H/Si(100)-(2×1) at 1 ML coverage (one H on each dimerized Si), loss peak (mostly the Si-H stretch of SiH bonded to three Si) in the infrared difference spectrum (after less before, reacting groups only, field normal to the surface, 20 cm-1 line width) of the step Si-H* + RuCp2 → Si-Ru(C5H5)* + CpH, 1.2 nm² per periodic cell | r²SCAN+rVV10 (remark: the product may have lower forms) | harmonic wavenumber: 2160 cm-1
alpha-quartz silicon(IV) oxide [P3₂21, no. 154], complex formed by an interstitial H atom and P at the Si position (Hᵢ–P_Si), charge 0, C1 symmetry, local vibrational mode: the 4th highest of 6, in a phonon gap | r2SCAN (remark: its lab check passed, but had no case like this) | harmonic wavenumber: 1018 cm-1